Simulation summary

monoclinic ZrO2 in P21/c, monoclinic, hydrogen interstitial defect paired with a hydrogen interstitial defect, charge +1, spin 1/2, about C1 symmetry, nucleus: Zr with 7 O at 2.13 to 2.25 Å and 1 H at 2.39 Å, with the most spin by HSE06 (remark: hardly checked against measurements for such a metal; this charge is never the stable one; the orbital term is left out, and may be large; the isotropic part lacks core polarization) -> Zr-91 spin-dipolar hyperfine constant A_dip (A∥ = A_iso + 2A_dip) -10.8 MHz